DFT results

## surface reaction of acac ligands with adsorbed N2H4 to adsorbed Hacac and NH2NH on Pt(111), Hacac: acetylacetone (enol), acac: acetylacetonate
harmonic transition-state theory on r2SCAN+rVV10//rev-vdW-DF2 results
remark: the same calculation in rev-vdW-DF2 missed its lab check on barriers
log10 of the site-normalized backward rate constant in s⁻¹ at unit coverages, 300 °C: 9.1

## scission of surface-bound W(CO)5 into surface-bound W(CO)4 and CO on W(110)
harmonic transition-state theory on RPBE//rev-vdW-DF2 results
remark: a ligand is bound by another atom than usual; the barrier may be too low, as DFT didn't follow the whole path
log10 of the site-normalized backward rate constant in s⁻¹ at unit coverages, 300 °C: 9.9

## dissociation of adsorbed Rh(PF3) into adsorbed Rh and adsorbed PF3 on the Rh(111) surface at an initial phosphorus coverage of 6.0 atoms/nm², simulation cell of 1.01 nm² in the surface plane
harmonic transition-state theory on rev-vdW-DF2 results
remark: this method missed its lab check on clean surfaces' barriers; the surface itself rearranges; the barrier may be too high, as the path starts above the reactants' lowest state
log10 of the site-normalized backward rate constant in s⁻¹ at unit coverages, 300 °C: 4.6

## CH3CH2I* → CH3CHI* + H* on Mo(110) precovered with 10.7 O/nm², simulation cell of 1.12 nm² in the surface plane
harmonic transition-state theory on RPBE//rev-vdW-DF2 results
remark: the layer rearranges into a higher form than its reference, and a lower one may exist; an adsorbed state may be short-lived; the layer rearranges into a lower form than its reference; the layer has a lower arrangement that the search missed; further bonds break past the saddle
log10 of the site-normalized backward rate constant in s⁻¹ at unit coverages, 300 °C: 7.6

## decomposition of HCOOH* to CHOH* + O* over Ru(0001) in the presence of coadsorbed cyclopentadienyl (Cp) at 1.9 nm⁻², simulation cell of 1.59 nm² in the surface plane
harmonic transition-state theory on optB88-vdW//rev-vdW-DF2 results
remark: the same calculation in rev-vdW-DF2 missed its lab check on clean surfaces' barriers; an adsorbed state may be short-lived
log10 of the site-normalized backward rate constant in s⁻¹ at unit coverages, 300 °C: 1.9

## SiH3Cl* → SiH3* + Cl* on Ni/Si-terminated NiSi(111) with 1.9 Cp/nm² preadsorbed, simulation cell of 1.54 nm² in the surface plane
harmonic transition-state theory on r2SCAN+rVV10//rev-vdW-DF2 results
remark: the same calculation in rev-vdW-DF2 missed its lab check on clean surfaces' barriers
log10 of the site-normalized backward rate constant in s⁻¹ at unit coverages, 300 °C: -2.2
log₁₀ of the reaction probability per gas-surface collision at 300 °C, without blocking by the layer: -0.3

## Si3H8* → SiH3SiH2* + SiH3* on Cl-precovered, Si-terminated CoSi2(111) (9.0 Cl/nm²), simulation cell of 1.12 nm² in the surface plane
harmonic transition-state theory on r2SCAN+rVV10//rev-vdW-DF2 results
remark: the same calculation in rev-vdW-DF2 missed its lab check on clean surfaces' barriers; the layer rearranges into a higher form than its reference, and a lower one may exist; an adsorbed state may be short-lived; the surface itself rearranges; may include a further rebuilding of the surface; only an estimate, as no saddle converged
log10 of the site-normalized backward rate constant in s⁻¹ at unit coverages, 300 °C: -1.8

## elementary step SiH2Cl2* → SiHCl2* + H* on CoSi(100) (Co/Si termination, CH2CHCH2 precoverage 3.4 nm⁻²), simulation cell of 1.17 nm² in the surface plane
harmonic transition-state theory on rev-vdW-DF2 results
remark: this method missed its lab check on clean surfaces' barriers; the layer rearranges into a higher form than its reference, and a lower one may exist
log10 of the site-normalized backward rate constant in s⁻¹ at unit coverages, 300 °C: 11.2
log₁₀ of the reaction probability per gas-surface collision at 300 °C, without blocking by the layer: 0.0

## SiHI2(ads) → SiI2(ads) + H(ads) on Mo3Si(110) (Si termination, Cl precoverage 4.4 nm⁻²), simulation cell of 1.35 nm² in the surface plane
harmonic transition-state theory on RPBE//rev-vdW-DF2 results
log10 of the site-normalized backward rate constant in s⁻¹ at unit coverages, 300 °C: 12.4

## SiH3CH3* dissociation to SiH2CH3* + H* on the (10-12) face of Si-terminated NbSi2 carrying 3.9 N(CH3)2 per nm², simulation cell of 1.53 nm² in the surface plane
harmonic transition-state theory on r2SCAN+rVV10//rev-vdW-DF2 results
remark: the same calculation in rev-vdW-DF2 missed its lab check on clean surfaces' barriers; the surface itself rearranges; the layer rearranges into a higher form than its reference, and a lower one may exist
log10 of the site-normalized backward rate constant in s⁻¹ at unit coverages, 300 °C: 4.1

## the reaction Ni(dmap)2* → Ni(CH3N(CH3)CH2C(CH3)O)(dmap)* + H* on Al-terminated Ni2Al3(10-11), dmap: 1-dimethylamino-2-propoxide
harmonic transition-state theory on r2SCAN+rVV10//rev-vdW-DF2 results
remark: the same calculation in rev-vdW-DF2 missed its lab check on barriers; a bond is so stretched that an adsorbate may be little more than its pieces
log10 of the site-normalized backward rate constant in s⁻¹ at unit coverages, 300 °C: 3.3

## dissociation of adsorbed SiHCl2 into adsorbed SiCl2 and H on Mo/Si-terminated tetragonal MoSi2(110)
harmonic transition-state theory on optB88-vdW//rev-vdW-DF2 results
remark: the same calculation in rev-vdW-DF2 missed its lab check on barriers
log10 of the site-normalized backward rate constant in s⁻¹ at unit coverages, 300 °C: 10.1

## the reaction SiH2I2* → SiH2I* + I* on Si-terminated C54-TiSi2(111) precovered with 3.7 N(CH3)2 per nm², 1.36 nm² cell
harmonic transition-state theory on r2SCAN+rVV10//rev-vdW-DF2 results
remark: the same calculation in rev-vdW-DF2 missed its lab check on clean surfaces' barriers; the layer rearranges into a higher form than its reference, and a lower one may exist
log10 of the site-normalized backward rate constant in s⁻¹ at unit coverages, 300 °C: 2.2

## Langmuir–Hinshelwood step cyclo[CH(O)CHCHCHCHCH](a) + O(a) → cyclo[CCHCHCH(O)CHCH](a) + OH(a) over Ir(100)
harmonic transition-state theory on r2SCAN+rVV10//rev-vdW-DF2 results
remark: the same calculation in rev-vdW-DF2 missed its lab check on barriers; the barrier may be too low, as DFT didn't follow the whole path
log10 of the site-normalized backward rate constant in s⁻¹ at unit coverages, 300 °C: 1.2

## surface step Ir(C2H4)* → Ir* + C2H4* on the Al/Ir-terminated (110) facet of IrAl at 5.9 AlCl/nm² precoverage, simulation cell of 1.02 nm² in the surface plane
harmonic transition-state theory on optB88-vdW//rev-vdW-DF2 results
remark: the same calculation in rev-vdW-DF2 missed its lab check on clean surfaces' barriers; an adsorbed state may be short-lived; the layer rearranges into a higher form than its reference, and a lower one may exist; only an estimate, as no saddle converged
log10 of the site-normalized backward rate constant in s⁻¹ at unit coverages, 300 °C: 0.0

## reaction Al(CH3CH(CH2)CH3)3I* + ZrI3* → Al(CH3CH(CH2)CH3)2I* + Zr(CH3CH(CH2)CH3)I3* on Al-terminated D023-ZrAl3(110)
harmonic transition-state theory on optB88-vdW//rev-vdW-DF2 results
remark: the same calculation in rev-vdW-DF2 missed its lab check on barriers
log10 of the site-normalized backward rate constant in s⁻¹ at unit coverages, 300 °C: -1.1

## reaction AlH(CH3)2I* → AlH(CH3)I* + CH3* on Al/Cu-terminated θ-CuAl2(101)
harmonic transition-state theory on rev-vdW-DF2 results
remark: this method missed its lab check on barriers; the surface itself rearranges; the barrier may be far too high, as the path may not begin at the reactant's lowest pose
log10 of the site-normalized backward rate constant in s⁻¹ at unit coverages, 300 °C: 4.9